DFT results

Calculations on ordered BeSe<sub>0.4</sub>Te<sub>0.6</sub> (space group I-4m2) with PET-OMat-S (machine-learned potential) (remark: without LO-TO splitting) yield a highest zone-center phonon frequency of 560 cm⁻¹.